Calculated properties

According to HSE06 ΔSCF on r2SCAN+rVV10 geometries, a C atom (in C6H18N3Zr; bonded to 3 H and N; one of 6 alike) of the adsorbed product of the step O-H* + Zr(NMe2)4 → O-Zr(NMe2)3* + HNMe2 on hydroxylated β-Ga2O3(010) surface with 5.8 terminal and 5.8 bridging OH groups per nm² (at a coverage of 0.73/nm²) (remark: its lab check passed, but had no case like this; the product may have lower forms) has a C 1s BE (vs. E_vac of the adsorbate-free surface, one-point calibration to experiment) of 290.17 eV.

According to r2SCAN ΔSCF on r2SCAN+rVV10 geometries, a C atom (bonded to 3 H and C; one of 4 alike) of intact adsorbed Zr(NEtMe)4 on hydroxylated monoclinic ZrO2(-111), with 4.5 bridging OH per nm² (coverage 0.75 per nm²) (remark: its lab check passed, but had no case like this; a bond of the surface opens) has a C 1s BE (vs. E_vac of the adsorbate-free surface, one-point calibration to experiment) of 289.37 eV.

At the PBEsol ΔSCF on r2SCAN+rVV10 geometries level, a C atom (in C3H9O2Si; bonded to 3 H and O; one of 2 alike) of the adsorbed product of the step O-H* + SiMe(OMe)3 → O-SiMe(OMe)2* + MeOH on α-cristobalite SiO2(101) surface with 4.9 single silanol groups per nm² (at a coverage of 0.61/nm²) (remark: its lab check passed, but had no case like this; the product may have lower forms) shows a C 1s BE (vs. E_vac of the adsorbate-free surface, one-point calibration to experiment) of 292.32 eV.

According to r2SCAN ΔSCF on r2SCAN+rVV10 geometries, a C atom (bonded to 3 H and Si) of intact adsorbed SiMeCl3 on bare Ru(0001) (coverage 0.99 per nm²) (remark: its lab check passed, but had no case like this; at best metastable, as a reacted form is lower) has a C 1s core-level binding energy (CLBE, Fermi-level reference, aligned to one measured peak) of 284.77 eV.

According to PBEsol ΔSCF on r2SCAN+rVV10 geometries, a C atom (in C5H7O2; bonded to 3 H and C; one of 2 alike) of the adsorbed product of the step Cu(acac)2 → Cu(acac)* + acac* on adsorbate-free Rh (111) facet (at a coverage of 1.01/nm²) (remark: its lab check passed, but had no case like this; the product may have lower forms) has a C 1s core-level binding energy (CLBE, Fermi-level reference, aligned to one measured peak) of 284.05 eV.

At the PBEsol ΔSCF on r2SCAN+rVV10 geometries level, a C atom (in CH3; bonded to 3 H, and to Ti of the surface; one of 2 alike) of the adsorbed product of the step AlMe2* → AlMe* + Me* (earlier: AlMe3 monomer dissociates at its bond to Me) on clean TiN(100) surface (at a coverage of 0.86/nm²) (remark: its lab check passed, but had no case like this; the program warned about the relaxation's electronic state; the product may have lower forms) shows a C 1s core-level binding energy (CLBE, Fermi-level reference, aligned to one measured peak) of 282.87 eV.

According to r2SCAN ΔSCF on r2SCAN+rVV10 geometries, a C atom (in C7H9; bonded to 3 H and C) of the adsorbed product of the step Ru(EtCp)2 → Ru(EtCp)* + EtCp* on adsorbate-free Ir (111) facet (at a coverage of 0.98/nm²) (remark: its lab check passed, but had no case like this; the product may have lower forms) has a C 1s core-level binding energy (CLBE, Fermi-level reference, aligned to one measured peak) of 284.42 eV.

According to r2SCAN ΔSCF on r2SCAN+rVV10 geometries, a C atom (in C9H24HfN3; bonded to 3 H and C; one of 3 alike) of the adsorbed product of the step O-H* + Hf(NEtMe)4 → O-Hf(NEtMe)3* + HNEtMe on (0001) face of alpha-phase Al2O3, hydroxylated to 5.1 terminally bound and 5.1 bridge-bonded OH per nm² (at a coverage of 0.73/nm²) (remark: its lab check passed, but had no case like this; the product may have lower forms) has a C 1s BE (vs. E_vac of the adsorbate-free surface, one-point calibration to experiment) of 289.69 eV.

At the HSE06 ΔSCF on r2SCAN+rVV10 geometries level, a C atom (in C4H11O3Ti; bonded to 3 H and C; one of 2 alike) of the adsorbed product of the step O-Ti(OEt)3* + H2O → O-Ti(OH)(OEt)2* + EtOH (earlier: Ti(OEt)4 monomer binds at O-H and loses OEt as EtOH) on hydroxylated anatase TiO2(001) at a terminal OH coverage of 4.7 nm⁻² (at a coverage of 0.78/nm²) (remark: its lab check passed, but had no case like this; the real surface's full reconstruction is left out; the product may have lower forms) shows a C 1s BE (vs. E_vac of the adsorbate-free surface, one-point calibration to experiment) of 289.95 eV.

According to HSE06 ΔSCF on r2SCAN+rVV10 geometries, a C atom (in C2H6N; bonded to 2 H and N, and to N of the surface) of reacted Sn(NMe2)4 (split into C4H12N2Sn (on Al and N), C2H6N (on Al and N) and C2H6N (on Al)) on clean AlN(10-10) surface (at a coverage of 0.59/nm²) (remark: its lab check passed, but had no case like this; other products may be lower) has a C 1s BE (vs. E_vac of the adsorbate-free surface, one-point calibration to experiment) of 291.76 eV.

At the HSE06 ΔSCF on r2SCAN+rVV10 geometries level, a C atom (in C9H17N2Zr; bonded to H, 2 C and Zr; one of 5 alike) of the adsorbed product of the step Si-H* + ZrCp(NMe2)3 → Si-Zr(C5H5)(NMe2)2* + HNMe2 on Si(100)-(2×1), with one H on each dimer atom (coverage 0.85 per nm²) (remark: its lab check passed, but had no case like this; the product may have lower forms) shows a C 1s BE (vs. E_vac of the adsorbate-free surface, one-point calibration to experiment) of 289.80 eV.

At the HSE06 ΔSCF on r2SCAN+rVV10 geometries level, a C atom (in C2H6Al; bonded to 3 H and Al; C-Al 1.95 Å) of the adsorbed product of the step AlMe3 → AlMe2* + Me* on bare InAs(110) (coverage 0.64 per nm²) (remark: its lab check passed, but had no case like this; the product may have lower forms) shows a C 1s BE (vs. E_vac of the adsorbate-free surface, one-point calibration to experiment) of 288.16 eV.

According to PBEsol ΔSCF on r2SCAN+rVV10 geometries, a C atom (bonded to H, 2 C and Hf; one of 5 alike) of intact adsorbed HfCp(NMe2)3 on adsorbate-free Al (111) facet (at a coverage of 0.91/nm²) (remark: its lab check passed, but had no case like this; the hole is probably overscreened in this small cell; a charge-transfer final state, so the main line may lie higher) has a C 1s core-level binding energy (CLBE, Fermi-level reference, aligned to one measured peak) of 285.71 eV.

According to r2SCAN ΔSCF on r2SCAN+rVV10 geometries, a C atom (in C9H24HfN3; bonded to 3 H and C; one of 3 alike) of the adsorbed product of the step O-H* + Hf(NEtMe)4 → O-Hf(NEtMe)3* + HNEtMe on hydroxylated hexagonal La2O3(0001), with 10.0 OH per nm² (coverage 0.83 per nm²) (remark: its lab check passed, but had no case like this; one of several forms of this termination; the surface is metastable, as it has a lower form; the product may have lower forms; a little less sure, as it converged slowly) has a C 1s BE (vs. E_vac of the adsorbate-free surface, one-point calibration to experiment) of 288.85 eV.

At the PBEsol ΔSCF on r2SCAN+rVV10 geometries level, a C atom (bonded to 3 H and In; one of 3 alike) of intact adsorbed InMe3 on hydroxylated MgO(111) surface with 13.1 bridging OH groups per nm² (at a coverage of 1.09/nm²) (remark: its lab check passed, but had no case like this) shows a C 1s BE (vs. E_vac of the adsorbate-free surface, one-point calibration to experiment) of 287.00 eV.

At the RPBE ΔSCF on r2SCAN+rVV10 geometries level, a C atom (bonded to 3 H and O; one of 4 alike) of intact adsorbed Ge(OMe)4 on bare Cu(111) (coverage 1.14 per nm²) (remark: its lab check passed, but had no case like this; at best metastable, as a reacted form is lower; the hole is probably overscreened in this small cell; a charge-transfer final state, so the main line may lie higher) shows a C 1s core-level binding energy (CLBE, Fermi-level reference, aligned to one measured peak) of 286.20 eV.

At the r2SCAN ΔSCF on r2SCAN+rVV10 geometries level, a C atom (bonded to 3 H and Al) of intact adsorbed AlMeCl2 on amorphous HfO2 with 6.7 OH per nm² (coverage 0.84 per nm²) (remark: its lab check passed, but had no case like this; one small patch, and a learned potential made the glass; partly dissociated, with a bond stretched by over 18%) shows a C 1s BE (vs. E_vac of the adsorbate-free surface, one-point calibration to experiment) of 287.51 eV.

At the PBEsol ΔSCF on r2SCAN+rVV10 geometries level, a C atom (bonded to O and Ru, and to 3 Mo of the surface; one of 2 alike) of intact adsorbed tricarbonyl(1,3-cyclohexadiene)ruthenium on Mo(110), with half a layer of O in threefold hollows (2×1) (coverage 0.89 per nm²) (remark: its lab check passed, but had no case like this; a bond of the surface opens) shows a C 1s core-level binding energy (CLBE, Fermi-level reference, aligned to one measured peak) of 284.93 eV.

According to RPBE ΔSCF on r2SCAN+rVV10 geometries, a C atom (in C11H10Co2O5; bonded to 2 C and 2 Co) of the adsorbed product of the step CCTBA → CO* + C11H10Co2O5* (CCTBA dissociates at its Co-C bond) on bare Co(0001) (coverage 1.19 per nm²) (remark: its lab check passed, but had no case like this; the product may have lower forms) has a C 1s core-level binding energy (CLBE, Fermi-level reference, aligned to one measured peak) of 283.65 eV.

At the r2SCAN ΔSCF on r2SCAN+rVV10 geometries level, a C atom (bonded to 3 H and Ga; one of 3 alike) of intact adsorbed GaMe3 on amorphous Si3N4 with 4.3 F and 4.3 NH per nm² (coverage 0.86 per nm²) (remark: its lab check passed, but had no case like this; one small patch, and a learned potential made the glass; the surface is metastable, as it has a lower form) shows a C 1s BE (vs. E_vac of the adsorbate-free surface, one-point calibration to experiment) of 287.92 eV.

According to r2SCAN ΔSCF on r2SCAN+rVV10 geometries, a C atom (in C2H5Zn; bonded to 2 H, C and Zn) of the adsorbed product of the step ZnEt2 → ZnEt* + Et* on O(2×1)/W(110) with threefold-hollow adsorption at θ_O = 0.5 (at a coverage of 0.88/nm²) (remark: its lab check passed, but had no case like this; the product may have lower forms) has a C 1s core-level binding energy (CLBE, Fermi-level reference, aligned to one measured peak) of 283.14 eV.

According to RPBE ΔSCF on r2SCAN+rVV10 geometries, a C atom (in CH3; bonded to 3 H, and to Pt of the surface) of the adsorbed product of the step AlMe2(OiPr) → AlMe(OiPr)* + Me* on adsorbate-free Pt (111) facet (at a coverage of 0.94/nm²) (remark: its lab check passed, but had no case like this; the program warned about the relaxation's electronic state; the product may have lower forms) has a C 1s core-level binding energy (CLBE, Fermi-level reference, aligned to one measured peak) of 282.95 eV.

At the HSE06 ΔSCF on r2SCAN+rVV10 geometries level, a C atom (in CH3; bonded to 3 H, and to Ge of the surface) of the adsorbed product of the step AlMe3 → AlMe2* + Me* on Ge(100)-p(2×2) (clean, buckled dimers) (at a coverage of 0.78/nm²) (remark: its lab check passed, but had no case like this; the product may have lower forms) shows a C 1s BE (vs. E_vac of the adsorbate-free surface, one-point calibration to experiment) of 288.57 eV.

According to PBEsol ΔSCF on r2SCAN+rVV10 geometries, a C atom (in C4H10Ga; bonded to 3 H and C; one of 2 alike) of the adsorbed product of the step O-H* + GaEt3 → O-GaEt2* + C2H6 on hydroxylated SnO2(110) surface of rutile carrying 4.7 terminal plus 4.7 bridging OH per nm² (at a coverage of 0.78/nm²) (remark: its lab check passed, but had no case like this; the product may have lower forms) has a C 1s BE (vs. E_vac of the adsorbate-free surface, one-point calibration to experiment) of 289.43 eV.